First-principles data

- Al2B3N5 [Imm2, #44], at p = 6 GPa: rSCAN computed E_g 3.74 eV
- CuC4N3 [Ima2, #46], same cell size and shape as AgC4N3: r2SCAN+D3(BJ) computed E_g 3.04 eV
- HgZn3SeTe3 [R3m, #160], at p = 3 GPa: HSE06 hybrid DFT computed E_g 0.79 eV
- GeSi5 [P3m1], at 0.5 GPa: HSE06 hybrid DFT computed E_g 1.12 eV
- SnSiS2Se2 [C2, #5]: vdW-DF-cx computed E_g 1.81 eV
- FeC2 [Cmmm, #65], same cell size and shape as FeB2: DFT-LDA computed E_g 0.00 eV
- HfTiO4 [P2/c, #13], same cell size and shape as HfZrO4: TPSS computed E_g 2.69 eV [observed: HfTiO4 (orthorhombic, Pbcn): optical gap = 3.42 eV (film, as deposited, indirect allowed transition, XPS Hf:Ti 0.48:0.52, optical absorption)]
- Au2In2SeS3 [Cm]: HSE06 hybrid DFT computed E_g 2.85 eV